Q: What does LAK on r2SCAN geometries give for an O atom (bonded to 1 Ga and 3 Zn; 3.10 Å from the defect) at interstitial H (charge -1; as a hydroxyl; nearest metals Zn at 2.3 Å, Zn at 2.4 Å, Ga at 3.0 Å, In at 3.0 Å and Zn at 3.0 Å) in amorphous InGaZnO4 of low density (5.53 g/cm³) (remark: such values missed their lab check; a learned potential made the glass; metals trap two of the electrons, and in HSE06 such forms are almost never as stable as charge +1; includes a lasting rearrangement of the glass)?
A: The ¹⁷O quadrupolar coupling constant C_Q is 2.88 MHz.